First-principles data

Task: estimate the GGA-PBEsol result for the (110) surface plane of palladium (21.9 Å film).
Answer: mean density of states in a window of roughly ±0.2 eV centred on EF 2.151 states/eV per atom

Task: estimate the GGA-PBE result for CCOC (No. 139).
Answer: mean density of states in a window of roughly ±0.2 eV centred on EF 0.135 states/eV per atom

Task: estimate the GGA-PBE result for the (010) surface plane of TiVSi4 (No. 38) (5.2 Å film).
Answer: mean density of states in a window of roughly ±0.2 eV centred on EF 0.775 states/eV per atom

Q: What does RPBE give for the (10-10) surface plane of ω-titanium (9.0 Å film)?
A: The mean density of states in a window of roughly ±0.2 eV centred on EF is 1.554 states/eV per atom.